Calculations on SrSi$_{6}$N$_{8}$ (space group Imm2, orthorhombic) with DFT (PBEsol) yield a static ε$_{r}$ of 14.4.

Calculations on cubic BaTiO$_{3}$ (space group Pm$\bar{3}$m, cubic) (biaxially strained by -0.8% in the (001) plane) with DFT (PBEsol) yield an electron effective mass m* of 0.56 m₀. In the lab, BaTiO3 (P4mm) shows an electron mass of 6.5 m_e (n-type).